DFT results

compound	symmetry	system	method	root-mean-square displacement of atoms from their ideal lattice positions [Å]	largest principal strain against the perfect crystal at equal volume (in any cell, uncertain by up to 2 points) [%]
TiSi2	Fddd	random substitution of silicon by germanium, c = 11.9/100 per lattice site, or 18% relative to Si sites only	PBEsol	0.04	0.3